Calculated properties

When Si-site Ag (Ag_{Si}) in 3C-carborundum (3C polytype, charge -2, spin 1/2, about C3v symmetry, nucleus: C with 4 Si at 1.87 to 1.90 Å, 6.4 Å from the atom with the most spin, mean of 3 alike) is calculated with DD-PBE0 on HSE06 geometries, the ¹³C isotropic hyperfine parameter a_iso is 9.01 MHz, the dipolar ¹³C hyperfine coupling constant T (A∥ = a_iso + 2T) is 1.38 MHz and the spin-up minus spin-down electron count in the atom's Voronoi cell is 0.013 electrons.
When Ga-site Ta (Ta_{Ga}) in cubic Ga₃AlP₄ [P4̄3m] (an ordered alloy) is calculated with DD-RSH-CAM (remark: a charge may not be stable), the lowest stable net charge is -1 e.
When the first intermediate in the aqueous cleavage of the Si-O bond of Si(OSiH3)(OH)2-OSiH3 (a cluster model of SiO2) by acid hydrolysis with H3O⁺ (4 further explicit waters, etchant at 1 mol/L, associative path; at this point: adduct) is calculated with ωB97M-V/SMD//B3LYP-D4, the bond order (Wiberg) of the Si–O linkage to the departing fragment is 0.60, the intrinsic atomic orbital (IAO) charge on the Si center is 1.89 e and the IAO atomic charge on the departing O atom is -1.01 e.
We ran LAK on r2SCAN geometries on an O atom (bonded to 2 Ga and 1 Zn; 2.32 Å from the defect) at an O vacancy with one H 2.3 Å away (charge -1; as H on metal; the missing O was bonded to 2 Ga and 1 Zn; the metals nearest to the vacant site are Zn at 1.2 Å, Ga at 1.7 Å, Ga at 2.5 Å, Ga at 3.0 Å and Ga at 3.1 Å) in amorphous GaZnO_x (Ga/Zn = 2/1) (remark: such values missed their lab check; a learned potential made the glass; metals trap two of the electrons; the sign means little, as η is near 1) and found that its ¹⁷O C_Q is -4.46 MHz.
When a free-standing (110) slab of polar orthorhombic (Pca21) Hf₀.₅Zr₀.₅O₂ with 8 cation layers (polar axis c, Hf and Zr in alternate planes, with 1 × (O added as a peroxide) on each face per 37 Å² cell) is calculated with r2SCAN+rVV10 (remark: not checked against measurements), the average bond length of 3-fold coordinated surface O is 2.10 Å, the average Bader charge of 3-fold coordinated surface O is -1.30 e, the mean bond length of peroxide O bound to 1 cation (at the surface) is 2.07 Å, the mean Bader charge of peroxide O bound to 1 cation (at the surface) is -0.62 e, the mean bond length of peroxide O bound to 2 cations at the surface is 2.26 Å and the mean Bader atomic charge of peroxide O with cation coordination number 2 at the surface is -0.73 e.
When the reaction Mo((CH3)3CN)2(N(CH3)2)2* → Mo((CH3)3CN)2(N(CH3)2)* + N(CH3)2* on Mo(321) precovered with 7.8 O per nm² (1.67 nm² cell) is calculated with rev-vdW-DF2 (remark: this method missed its lab check on clean surfaces' barriers; the layer rearranges into a higher form than its reference, and a lower one may exist), the energy of the activated complex relative to the reactant in the gas phase is -2.07 eV and the ΔETS relative to the clean surface (gas-phase reference for both) is 2.36 eV.
We ran r2SCAN-D4/SMD//B3LYP-D4 with 12 explicit outer waters on the aqueous equilibrium [VO(H2O)5]²⁺ + SO4²⁻ ⇌ [VO(SO4)(H2O)4] + H2O (ligand, in any protonation state: sulfate) (remark: the same calculation in ωB97M-V/SMD missed its lab check; the method's mean absolute error on like measurements is 2.9 log units; a structure keeps a stray imaginary mode) and found that its binding constant expressed as log10 K at 25 °C is 4.2.
When defective monoclinic HfO₂ (P21/c) containing non-charge-compensated O vacancies, 1.56% of O sites (clamped to the polar phase's (001) plane at 0% biaxial strain, in its own lowest orientation, Hf32O63 cell) is calculated with HSE06 on r2SCAN+rVV10 geometries (remark: not checked against measurements), the total energy relative to the ferroelectric orthorhombic (Pca2_1) film is -53.0 meV per formula unit.
We ran PBEsol on HSE06 geometries on Sr on Hf's site next to interstitial H in HfO2 [Pca21] (charge 0, spin 1/2, about C1 symmetry, nucleus: Sr with 7 O at 2.32 to 2.49 Å and 1 H at 2.41 Å, part of the defect, 2.32 Å from the atom with the most spin) (remark: this charge is never the stable one; the electron may be partly the host's own) and found that its ⁸⁷Sr QCC (eQV_zz/h) is -67.6 MHz and its spin-up minus spin-down electron count in the atom's Voronoi cell is 0.023 electrons.
We ran r2SCAN on r2SCAN+rVV10 geometries on an O atom (bonded to 2 Si of the surface) of reacted SOCl2 (split into Cl2S (with no bond to the surface) and O (on Si)) on silicon (100) surface in the 2×1 reconstruction with one chlorine atom bonded to each dimer atom (coverage 0.85 per nm²) (remark: other products may be lower) and found that its ground-state q_Bader(O) is -1.62 e, its Bader charge on O in the core-hole state, including the charge of the hole is -0.95 e and its core-hole-induced increase in the adsorbate's Bader electron count (overestimates CT) is 0.30.
We ran LAK on r2SCAN+rVV10 geometries on HfS2 (P-3m1) with Cl on 5.56% of the S sites (1.7×10²¹ cm⁻³) (bulk layered crystal, periodic array of neutral dopants, at the undoped r2SCAN+rVV10 lattice, no spin-orbit coupling) (remark: the same calculation in HSE06 missed its lab check) and found that its calculated change in Eg on adding as many electrons to the undoped host in jellium is 0.033 eV, its optical effective mass of the undoped host with the same number of electrons added in a jellium background is 0.751 m0 and its unscreened free-carrier plasma energy of the undoped crystal with as many electrons and a uniform neutralising background is 1.74 eV.
When an In atom (bonded to 6 O; 3.56 Å from the defect) at an O vacancy (charge +2; the missing O was bonded to 2 In and 2 Zn; nearest metals In at 2.4 Å, In at 2.5 Å, Zn at 2.5 Å, Zn at 2.9 Å and Zn at 2.9 Å) in amorphous In-Zn oxide (In:Zn = 1:3) is calculated with HSE06 on r2SCAN geometries (remark: such values missed their lab check, which had only other elements; a learned potential made the glass), the quadrupole coupling constant C_Q of ¹¹⁵In is -303 MHz.
We ran CCSD(T)//ωB97X-D3(BJ) on the gas-phase dissociative ionization e⁻ + PhCF3 → C7H4F3⁺ (SMILES FC(F)(F)c1[c]cccc1) + H + 2 e⁻ (parent molecule: trifluoromethylbenzene) and found that its 0 K thermochemical threshold energy is 13.65 eV.
When the splitting of surface-bound Si₂H₆ into adsorbed SiH₃SiH₂ and one hydrogen adatom on the silicon-terminated (111) face of CoSi₂ precovered with 9.9 chlorine atoms per square nanometer (1.12 nm² cell) is calculated with harmonic transition-state theory on rev-vdW-DF2 (remark: this method missed its lab check on clean surfaces' barriers; the layer has a lower arrangement that the search missed; the surface itself rearranges; the layer rearranges into a higher form than its reference, and a lower one may exist; may include a further rebuilding of the surface; a lower path may have been missed), the log10(reaction probability per collision from the gas) at 300 °C, site blocking by the layer ignored is -17.3.
We ran harmonic transition-state theory on RPBE//rev-vdW-DF2 on the loss of one H atom from adsorbed CH₃OH to the Ir(211) surface, leaving CH₃O* and H*, at a fluorine precoverage of 12.8 atoms per nm² (1.09 nm² cell) (remark: the barrier may be far too high, as the path may not begin at the reactant's lowest pose; any barrier to entering the layer is left out) and found that its log10(reaction probability per collision from the gas) at 300 °C, site blocking by the layer ignored is -14.7.
When an ordered monolayer of the phosphonic acid C12H27O3P (R-PO(OH)2 → RPO3H* + H*, R = dodecyl, H* on a surface anion) on unfunctionalized AlN(101̄0) (2.59 molecules per nm², 2 per cell) is calculated with rev-vdW-DF2 (remark: this kind of calculation missed its lab check; such tilts were far too large; protons moved, so the layer isn't quite the equation's product), the average tail tilt angle from the surface normal is 62.5 °.
When tetragonal (P42/nmc) HfO₂ co-doped with 3.12 at.% La and 3.12 at.% P (cation basis) (stress-free, one quasi-random Hf30LaPO64 cell) is calculated with LDA (remark: the same calculation in r2SCAN+rVV10 missed its lab check; the tetragonal cell is distorted, and is tetragonal only on average), the energy referenced to the polar Pca21 structure is -20.4 meV per formula unit.
We ran ωB97M-V//ωB97X-D3(BJ) on the product complex for the gas-phase ligand-exchange reaction WBr₅ + AlI₃ → WBr₄I + AlBrI₂ (doublet) (remark: not checked against measurements; strong spin-orbit coupling is left out) and found that its H(298 K) − ΣH(free reactants, 298 K) is -101.9 kJ/mol.
We ran rev-vdW-DF2//r2SCAN+rVV10 on trisilylamine adsorbed on fluorinated rutile TiO2(110), with 5.2 terminal F and 5.2 bridging F per nm² (coverage 0.87 per nm², intact) (remark: not checked against measurements; the gap nearly closes, so it's sensitive to the cell and method; depends on the slab's thickness; the surface is metastable, as it has a lower form; at best metastable, as a reacted form is lower in r2SCAN+rVV10) and found that its adsorption energy (negative if bound) is -0.37 eV.
When an O atom (neighbours Zn at 1.92 Å (which has 4 O), In at 2.07 Å (4 O), In at 2.12 Å (6 O), Zn at 2.16 Å (3 O); 2.67 Å from the defect) at an O vacancy with one H 2.2 Å away (charge -1; as H on metal; the missing O was bonded to 1 In, 1 Ga and 2 Zn; the metals nearest to the vacant site are Ga at 1.7 Å, Zn at 1.8 Å, Zn at 2.3 Å, In at 2.4 Å and Zn at 2.9 Å) in melt-quenched amorphous InGaZnO₄ (quench rate 3 K/ps) is calculated with r2SCAN ΔSCF (remark: not checked against measurements; a learned potential made the glass; metals trap two of the electrons, and in HSE06 such forms are almost never as stable as charge +1; without the cell's charged background, about 0.2 eV higher per unit of positive charge), the ΔBE(O 1s) relative to the O mean in the defect-free film is -0.08 eV.
When the aqueous conversion of [Pt(C3H3O4)(H2O)3]⁺ (square planar, singlet, ligand bound by 1 carboxyl O, protonated at carboxyl O) to [Pt(C3H3O4)(H2O)2]⁺ (square planar, singlet, ligand bound by 2 carboxyl O, protonated at carboxyl O) (balanced by liquid water; ligand, in any protonation state: malonate) is calculated with r2SCAN-D4/SMD//B3LYP-D4 with no outer waters (remark: not checked against measurements), the standard-state Gibbs free energy change (25 °C) is 2.9 kJ/mol.
When an O atom (bonded to 3 Ga; 2.73 Å from the defect) at an O vacancy with one H 3.9 Å away (charge -1; as H on metal; the missing O was bonded to 2 Ga and 2 Zn; the metals nearest to the vacant site are Ga at 1.4 Å, Ga at 1.7 Å, Ga at 2.1 Å, Ga at 3.0 Å and Ga at 3.6 Å) in amorphous GaZnO_x (Ga/Zn = 5/1) is calculated with HSE06 on r2SCAN geometries (remark: such values missed their lab check; a learned potential made the glass; metals trap two of the electrons), the ¹⁷O C_Q is 6.17 MHz.
We ran HISS on Cl_i in a-In-Ga-Zn-O (In:Ga:Zn = 3:2:1) (at a site where it rests at charge -1 as a chloride ion, with Cl bonded to In at 2.60 Å, In at 2.69 Å, Fermi level at the conduction band minimum, against ½Cl2) (remark: a learned potential made the glass; not checked against measurements; one site in one model; includes a lasting rearrangement of the glass) and found that its formation energy in charge state -1 is -1.58 eV.
When an O atom (bonded to 4 Zn; 3.25 Å from the defect) at an O vacancy (charge 0; the missing O was bonded to 4 Zn; nearest metals Zn at 1.6 Å, Zn at 1.7 Å, Zn at 1.7 Å, Zn at 2.0 Å and Zn at 3.1 Å) in amorphous Ga-Zn oxide (Ga:Zn = 1:5) is calculated with r²SCAN (remark: such values missed their lab check; a learned potential made the glass), the ¹⁷O C_Q is 2.64 MHz and the η (EFG) is 0.73.
We ran PBEsol on rescaled r2SCAN geometries on a freestanding (001) thin film (t = 2.98 nm) of orthorhombic titanium disilicide (TiSi₂) [Fddd] (with a the shortest axis and c the longest, 14 atomic layers, with 5.1 N atoms/nm² adsorbed in an ordered layer on the top face, 300 K, current along [1-10]) (remark: not checked against measurements; functionals differ widely on its moments) and found that its ballistic conductance per unit width at E − EF = -0.2 eV is 20.8 G₀/nm, its ballistic conductance per unit width at E − EF = -0.1 eV is 19.2 G₀/nm, its ballistic conductance per unit width at E − EF = +0.1 eV is 17.3 G₀/nm and its ballistic conductance per unit width at E − EF = +0.2 eV is 17.7 G₀/nm.
When an ordered monolayer of the alcohol C12H26O (R-OH → RO* + ½ H2, R = dodecyl) on bare Cu(100) (4.51 molecules per nm², 2 per cell) is calculated with rev-vdW-DF2 (remark: this kind of calculation missed its lab check), the monolayer thickness (top atom of the uncoated surface to top atom of the molecules, excluding H) is 13.7 Å.
When Si–Si bond rupture in aqueous medium with F⁻ as the etching species (silicon represented by the cluster Si(SiH₃)F₂–SiH₃) (no further explicit waters, etchant at 1 mol/L, associative path) is calculated with r2SCAN-D4/SMD//B3LYP-D4 (remark: this method missed its lab check; the change with temperature is unreliable; rough, as its top isn't a saddle; with so few waters the barrier may be far off), the log10 k (Eyring, per bond, k in s⁻¹, 80 °C, 1 M etchant) is 2.4.
When Mo-site Ag (Ag_{Mo}) in cubic trimolybdenum silicide (Mo₃Si) [Pm3̄n] (rich limits set by the pure elements or spontaneous vacancies, ignoring other compounds) is calculated with RPBE on r2SCAN geometries (remark: not checked against measurements), the dissolution energy of Ag from bulk Ag (Mo-rich) is 3.01 eV and the dissolution energy of Ag from bulk Ag (Si-rich) is 2.60 eV.
We ran PBEsol on rescaled r2SCAN geometries on a freestanding (100) thin film (t = 0.45 nm) of cubic OsAl [Pm3̄m] (3 atomic layers, both faces Al-terminated, 300 K, current along [010]) (remark: not checked against measurements; the relaxation wasn't fully converged) and found that its ballistic conductance per unit width at E − EF = -0.2 eV is 3.90 G₀/nm, its ballistic conductance per unit width at E − EF = -0.1 eV is 4.00 G₀/nm, its ballistic conductance per unit width at E − EF = +0.1 eV is 3.66 G₀/nm and its ballistic conductance per unit width at E − EF = +0.2 eV is 4.43 G₀/nm.
We ran RPBE//r2SCAN+rVV10 on the reaction O-In(NMe2)2* + H2O → O-In(NMe2)(OH)* + HNMe2 (co-reactant's ligand exchange; following O-H* + In(NMe2)3 → O-In(NMe2)2* + HNMe2; the grafted In is bonded to two O of the surface) on hydroxylated cubic bixbyite In₂O₃(111) with 3.4 bridging OH groups per nm² (1.78 nm² cell) (remark: not checked against measurements) and found that its energy of adsorption before reaction, with negative values for bound states is -0.65 eV, its reaction energy from separated reactants to separated products is -0.41 eV, its E(separated products, best site found) − E(separated reactants) is -0.40 eV, its E_rxn with the gaseous product still adsorbed, relative to the separated reactants is -0.35 eV and its E_des of the gaseous product is -0.06 eV.
When a freestanding (112) thin film (t = 0.47 nm) of tetragonal Al₃Hf [I4/mmm] (D022 structure, 2 atomic layers, 300 K, current along [1-10]) is calculated with r²SCAN (remark: not checked against measurements), the ballistic conductance per unit width at E − EF = -0.2 eV is 3.28 G₀/nm, the ballistic conductance per unit width at E − EF = -0.1 eV is 2.40 G₀/nm, the ballistic conductance per unit width at E − EF = +0.1 eV is 2.44 G₀/nm and the ballistic conductance per unit width at E − EF = +0.2 eV is 2.52 G₀/nm.
When H interstitial in amorphous In-Mg-O (In:Mg = 5:1) (charge -1, as a hydroxyl whose O is bonded to In at 2.14 Å, In at 2.36 Å, with the next O 1.51 Å from H) is calculated with r²SCAN (remark: a learned potential made the glass; this method's wavenumbers just missed their lab check), the ω(O-H), harmonic stretch is 2778 1/cm, the r(O–H) is 1.009 Å and the Bader net charge on hydrogen is 0.61 e.